Simulation summary

[r²SCAN+rVV10] trigonal Zn3Cu2Ni in P-3m1: density of states within about 0.4 eV of the Fermi level = 0.335 states/eV per atom
[HSEsol] tetragonal AlCuPt2 in P4/mmm, In_Cu center, 1 out of 8: density of states within about 0.4 eV of the Fermi level = 0.174 states/eV per atom
[GGA-PBEsol] orthorhombic AlTiRh6 in Pmm2: density of states within about 0.4 eV of the Fermi level = 1.003 states/eV per atom, energy of mixing from Rh3Al and Rh3Ti in the Pmmn structure = 10.53 meV/atom
[GGA-PBEsol] AgCu3Al6 in P3m1, In substituting for Al (site 4 of 6), 1 in 24: density of states within about 0.4 eV of the Fermi level = 0.283 states/eV per atom
[GGA-PBEsol] CuAu3Li16 in I4/m: density of states within about 0.4 eV of the Fermi level = 0.355 states/eV per atom, energy of mixing from AuLi4 and CuLi4 in the I4/m structure = 0.334 meV/atom
[r²SCAN+SOC] monoclinic Sc2YCaSe4 in P2/m, neutral Y_i center, cell size N_atoms = 32: density of states within about 0.4 eV of the Fermi level = 0.517 states/eV per atom
[HSE] tetragonal Fe5Si3 in I4/mcm, As_Si center (next to 8 Fe and 2 Si), 1 out of 12: density of states within about 0.4 eV of the Fermi level = 0.251 states/eV per atom, spin polarisation near the Fermi level = 0.03 %, net spin moment of the cell = 40.91 μB, largest spin moment on one atom = 2.362 μB
[HSE] monoclinic Al3InN3As in Pm, Ge_As center, 1 out of 4: density of states within about 0.4 eV of the Fermi level = 0.102 states/eV per atom